[rVV10] rhombohedral VP2S6 (R3, #146), 2D form, 1 layer: formation energy = -0.4 eV per atom
[MACE-MPA-0 (machine-learned potential)] tetragonal Pd5Fe4 (I4/mmm, #139): formation energy = -0.1 eV per atom
[r2SCAN] U2SbAsSe2 (P21/m): formation energy = -1.3 eV per atom
[r2SCAN] tetragonal AgTaHf (P4/nmm, #129): formation energy = 0.0 eV per atom
[r2SCAN+SOC] tetragonal W3Ta5 (P4/mmm, #123): formation energy = -0.1 eV per atom
[LDA] triclinic Ag2Au4Pd5 (P-1, #2) (remark: doubtful: it includes the strain energy of another functional's geometry): formation energy = 0.0 eV per atom
[r2SCAN] orthorhombic Pt4PdYb (Cmmm, #65) (remark: doubtful: two programs disagree under PBEsol): formation energy = -0.6 eV per atom
[GAM] hexagonal BiK2Rb (P-6m2, #187) (remark: doubtful: it includes the strain energy of another functional's geometry): formation energy = -0.2 eV per atom
[r2SCAN] orthorhombic Ni6Au4PdMn (Pmm2, #25) (remark: doubtful: it includes the strain energy of another functional's geometry): formation energy = 0.1 eV per atom
[optPBE-vdW] In5N3P2 (R3m) (remark: doubtful: it includes the strain energy of another functional's geometry): formation energy = 0.1 eV per atom
[r2SCAN+SOC] Pd4BiAs3 (Imm2) (remark: doubtful: it includes the strain energy of another functional's geometry): formation energy = -0.3 eV per atom
[r2SCAN] monoclinic AlIn2Sr2 (C2/m, #12): formation energy = -0.5 eV per atom
[WC] rhombohedral TiHf3S8 (R-3m, #166) (remark: doubtful: it includes the strain energy of another functional's geometry): formation energy = -1.5 eV per atom
[r2SCAN+D3(BJ)] NbSn2S6 (R-3), sheet, 1 layer: formation energy = -0.7 eV per atom
[PET-MAD-S 1.6+D3(BJ) (machine-learned potential)] W2S2TeSe (Imm2): formation energy = -0.6 eV per atom
[PBEsol] HfW3C4 (C2/m): formation energy = -0.2 eV per atom
[PET-OMat-S (machine-learned potential)] rhombohedral CuAg4S2 (R-3m, #166): formation energy = 0.0 eV per atom
[MACE-MPA-0 (machine-learned potential)] α-PbO2 (Pbcn): formation energy = -1.0 eV per atom; vs expt.: formation enthalpy -63.2 kcal/mol (α, 298 K)
[PET-OMat-S (machine-learned potential)] KMgSbBr5Cl (P1): formation energy = -1.4 eV per atom
[MACE-MPA-0 (machine-learned potential)] tetragonal Fe3Ti2Sc (P4/mmm, #123): formation energy = -0.3 eV per atom
[r2SCAN+SOC] tetragonal Pt4Mo (I4/mmm, #139): formation energy = -0.2 eV per atom
[vdW-DF-cx] monoclinic RhZrSc4 (C2/m, #12) (remark: doubtful: it includes the strain energy of another functional's geometry): formation energy = -0.3 eV per atom
[SevenNet-0 (machine-learned potential)] triclinic Cd4RbCs3O2Se4 (P1, #1): formation energy = -1.0 eV per atom
[PET-OMAD-S (machine-learned potential)] monoclinic V5Nb5TiTa (P2/m, #10): formation energy = 0.1 eV per atom